At the RPBE+D3 level, an ultrathin sheet of CuF2 shows a net magnetic moment of 0.00 μB per atom.
At the PBEsol level, Fe2Co3Au3 (Pmmm) shows a net magnetic moment of 1.37 μB per atom.
At the WC level, L12 MnNi3 shows a net magnetic moment of 1.16 μB per atom. Experiment gives it a saturation moment per atom of 1.015 μB (ordered, annealed 3 weeks at 470 C, extrapolated to infinite field and 0 K, specific magnetization).
According to PBE+U, CsRbFeO2 (P2_12_12_1) has a net magnetic moment of 0.00 μB per atom.
According to r2SCAN, WFe (Cmmm) (-3.6% biaxial strain in the (001) plane) has a net magnetic moment of 0.00 μB per atom.
At the PBEsol level, TiFeO4 (C222) (+1.5% uniaxial strain along [110]) shows a net magnetic moment of 0.00 μB per atom.
At the r2SCAN level, HfWV2O8 (Cmmm) (spins ferromagnetic) shows a net magnetic moment of 0.33 μB per atom.
According to SCAN, PtNi3 (Pmmm) has a net magnetic moment of 0.71 μB per atom. Experimentally, Ni0.75Pt0.25 (alloy) has a saturation moment per atom of 0.44 μB.